Computed values

We ran ωB97X-D3(BJ) on gaseous SnMe3(Me-amd)⁺ (doublet, cation of: (N,N'-dimethylacetamidinato)trimethyltin) and found that its smallest C-Sn-N angle is 80 degrees, its largest C-Sn-N angle is 147 degrees and its N-Sn-N angle is 49 degrees.